{"compound": "amorphous InGaZnO_x (In/Ga/Zn molar ratio 10/1/1)", "system": "In atom (bonded to 5 O; 3.78 Å from the defect) at an O vacancy (charge 0; the missing O was bonded to 4 In; nearest metals In at 1.5 Å, In at 1.9 Å, In at 2.4 Å, In at 2.6 Å and In at 3.7 Å)", "method": "r2SCAN", "remark": "not checked against measurements; a learned potential made the glass; includes a lasting rearrangement of the glass; with the core hole its sign may differ", "In 1s binding energy shift without final-state effects, relative to the In average in the defect-free film [eV]": -0.36, "initial-state ΔBE(In 1s) vs. the same atom without the defect [eV]": -0.03}
{"compound": "amorphous In2O3", "system": "In atom (bonded to 5 O; 3.94 Å from the defect) at an O vacancy holding two H (charge 0; as two H on metals; the missing O was bonded to 4 In; nearest metals In at 2.1 Å, In at 2.2 Å, In at 2.4 Å, In at 2.9 Å and In at 3.9 Å)", "method": "r2SCAN", "remark": "not checked against measurements; a learned potential made the glass; with the core hole its sign may differ", "In 1s binding energy shift without final-state effects, relative to the In average in the defect-free film [eV]": 0.12, "initial-state ΔBE(In 1s) vs. the same atom without the defect [eV]": -0.13}
{"compound": "amorphous In-Ga oxide (In:Ga = 2:1)", "system": "In atom (bonded to 5 O; 2.90 Å from the defect) at interstitial H (charge -1; as a hydroxyl; nearest metals Ga at 2.5 Å, In at 2.5 Å, In at 2.9 Å, In at 2.9 Å and Ga at 2.9 Å)", "method": "r2SCAN", "remark": "not checked against measurements; a learned potential made the glass; metals trap two of the electrons, and in HSE06 such forms are almost never as stable as charge +1; includes a lasting rearrangement of the glass; without the cell's charged background, about 0.2 eV higher per unit of positive charge; with the core hole its sign may differ", "In 1s binding energy shift without final-state effects, relative to the In average in the defect-free film [eV]": 0.03, "initial-state ΔBE(In 1s) vs. the same atom without the defect [eV]": 0.02}
{"compound": "InGaZnO4 (amorphous)", "system": "In atom (bonded to 5 O; 3.41 Å from the defect) at an O vacancy holding one H (charge -1; as H on metal; the missing O was bonded to 1 In, 2 Ga and 1 Zn; nearest metals Ga at 1.5 Å, Zn at 1.7 Å, In at 2.4 Å, Ga at 2.5 Å and Ga at 2.9 Å)", "method": "r2SCAN", "remark": "not checked against measurements; a learned potential made the glass; it may ionize in a larger cell; metals trap two of the electrons, and in HSE06 such forms are almost never as stable as charge +1; without the cell's charged background, about 0.2 eV higher per unit of positive charge; with the core hole its sign may differ", "In 1s binding energy shift without final-state effects, relative to the In average in the defect-free film [eV]": -0.40, "initial-state ΔBE(In 1s) vs. the same atom without the defect [eV]": 0.06}
{"compound": "a-InZnO (In:Zn = 2:1)", "system": "In atom (bonded to 6 O; 3.71 Å from the defect) at an O vacancy holding one H (charge -1; as H on metal; the missing O was bonded to 2 In and 1 Zn; nearest metals In at 1.4 Å, In at 2.0 Å, Zn at 3.1 Å, Zn at 3.2 Å and In at 3.7 Å)", "method": "r2SCAN", "remark": "not checked against measurements; a learned potential made the glass; metals trap two of the electrons, and in HSE06 such forms are almost never as stable as charge +1; includes a lasting rearrangement of the glass; without the cell's charged background, about 0.2 eV higher per unit of positive charge; with the core hole its sign may differ", "In 1s binding energy shift without final-state effects, relative to the In average in the defect-free film [eV]": 0.41, "initial-state ΔBE(In 1s) vs. the same atom without the defect [eV]": 0.12}
{"compound": "amorphous InGaZnO_x (In/Ga/Zn molar ratio 4/1/1)", "system": "In atom (neighbours O at 2.12, 2.13, 2.14, 2.18 and 2.22 Å; nearest metal Ga at 3.15 Å; 2.54 Å from the defect) at interstitial H (charge +1; as a hydroxyl; nearest metals In at 2.5 Å, Zn at 2.5 Å, In at 2.6 Å, In at 2.8 Å and In at 3.0 Å)", "method": "r2SCAN", "remark": "not checked against measurements; a learned potential made the glass; without the cell's charged background, about 0.2 eV higher per unit of positive charge; with the core hole its sign may differ", "In 1s binding energy shift without final-state effects, relative to the In average in the defect-free film [eV]": 0.74, "initial-state ΔBE(In 1s) vs. the same atom without the defect [eV]": 0.49}
{"compound": "a-InGaO (In:Ga = 1:1)", "system": "In atom (bonded to 5 O; 3.73 Å from the defect) at an O vacancy holding two H (charge 0; as two H on metals; the missing O was bonded to 2 In and 1 Ga; nearest metals Ga at 1.7 Å, In at 2.2 Å, In at 2.2 Å, In at 3.6 Å and Ga at 3.7 Å)", "method": "r2SCAN", "remark": "not checked against measurements; a learned potential made the glass; with the core hole its sign may differ", "In 1s binding energy shift without final-state effects, relative to the In average in the defect-free film [eV]": 0.26, "initial-state ΔBE(In 1s) vs. the same atom without the defect [eV]": 0.29}
{"compound": "a-InZnO (In:Zn = 1:3)", "system": "In atom (bonded to 5 O; 3.13 Å from the defect) at interstitial H (charge -1; as H on metal; nearest metals Zn at 1.6 Å, Zn at 1.7 Å, In at 3.0 Å, Zn at 3.0 Å and In at 3.1 Å)", "method": "r2SCAN", "remark": "not checked against measurements; a learned potential made the glass; the structure isn't a minimum in HSE06; usually not the lowest form at this charge; without the cell's charged background, about 0.2 eV higher per unit of positive charge; with the core hole its sign may differ", "In 1s binding energy shift without final-state effects, relative to the In average in the defect-free film [eV]": -0.42, "initial-state ΔBE(In 1s) vs. the same atom without the defect [eV]": -0.08}